{"formula": "gaseous Mg(OH)(OEt)", "case": "name: ethoxo(hydroxo)magnesium", "xc": "CCSD(T)//ωB97X-D3(BJ)", "remark": "not checked against measurements", "vertical ionization potential [eV]": 9.69, "AIE [eV]": 9.21, "adiabatic electron affinity [eV]": 0.32, "anion VDE [eV]": 1.10}